Calculated properties

formula  symmetry  method  result
SrZnI₄  I222  r2SCAN+rVV10  mass density 4.71 g/cc; atomization energy per atom 2.84 eV per atom
SbAsOSe₂  P2₁/c  r2SCAN+D4  mass density 5.50 g/cc; formation energy with respect to competing phases 56 meV atom⁻¹